First-principles data

Formula & System & Functional & Remark & Result \\
\hline
reaction AlCl* → Al* + Cl* on the Al/Rh-terminated RhAl(110) surface & - & rev-vdW-DF2 & - & length of the breaking Al-Cl bond in the transition state 2.81 angstrom; magnitude of the TS imaginary frequency with the slab atoms held fixed 96 cm-1; net atomic Bader charges summed over the adsorbate in the transition state 0.39 e; zero-point energy correction to the forward activation energy -0.02 eV \\
the gas-phase dissociative electron attachment e⁻ + Zr(CH2Ph)Cl3 → Zr(CH2Ph)Cl2 + Cl⁻ & - & PBE0-D3(BJ)//ωB97X-D3(BJ) & not checked against measurements & thermodynamic energy threshold E_thr at 0 K 1.17 eV \\
NH3* + I* → NH2* + HI* on Mo(321) & - & RPBE//rev-vdW-DF2 & - & activation barrier with respect to the separately adsorbed reactants 1.49 eV \\
amorphous indium gallium zinc oxide with an atomic ratio of In:Ga:Zn = 5:1:3 & Zn atom (neighbours O at 2.06, 2.07, 2.10 and 2.22 Å; H at 1.72 Å; nearest metal Zn at 3.02 Å; 1.72 Å from the defect) at interstitial H (charge -1; as H on metal; nearest metals Zn at 1.7 Å, In at 2.0 Å, In at 3.0 Å, Zn at 3.1 Å and In at 3.5 Å) & r2SCAN & not checked against measurements; a learned potential made the glass; usually not the lowest form at this charge; without the cell's charged background, about 0.2 eV higher per unit of positive charge; with the core hole its sign may differ & initial-state contribution to the Zn 1s binding energy shift from the average over Zn atoms in the defect-free film -0.14 eV; ΔEB(Zn 1s, initial state) with respect to the same site in the defect-free cell -0.17 eV \\